Calculated properties

(P4S4)(NH3)2 (No. 1); hybrid DFT (HSE06); computed least direct gap 3.44 eV